Simulation summary

formula; space group; case; functional; remark; result
monoclinic Sn2Se3; C2/m; -; DFT-LDA; -; volume 24.5 Å³/atom
trigonal CsInMo2O8; P-3m1; -; SevenNet-0 (machine-learned potential); without LO-TO splitting; highest zone-center phonon 918 cm-1
trigonal Ti4ZrS5Se5; P3m1; -; rVV10; -; volume 21.7 Å³/atom
NbMoS2Se2; P-6m2; -; HSE; -; density of states within about 0.2 eV of the Fermi level 0.425 states/eV per atom
cubic In4Sb3Bi; P-43m; +1.5% biaxial strain in the (001) plane; LDA+SOC; -; lowest optical phonon at the zone centre (negative if imaginary) 31.23 cm⁻¹
cubic Na3TeF; Pm-3m; -1.6% biaxial strain in the (001) plane; GGA-PBEsol; -; "energy relative to the unstrained cell 2.581 meV/atom; mean in-plane stress, positive in tension -1.220 GPa"
monoclinic Zn3AsCl2I; Pm; -; TASK; -; hole mass (harmonic mean over directions) 0.391 m_e
SrGeP2O8; C2/m; +1% uniaxial strain along [010]; RS-DDH; -; computed smallest direct gap 8.346 eV
tetragonal ScMgPt2Al; I-4m2; -; GGA-PBEsol; -; lowest optical phonon at the zone centre (negative if imaginary) 87.99 cm⁻¹
tetragonal Au2AgZn; P4/mmm; -; r2SCAN+SOC; -; formation energy -0.16 eV/atom
Ga2Al3Sb5; Cm; -; DD-RSH-CAM; -; computed smallest direct gap 1.537 eV
trigonal Th2N2Se; P-3m1; -; GGA-PBEsol; without LO-TO splitting; highest zone-center phonon 484 cm-1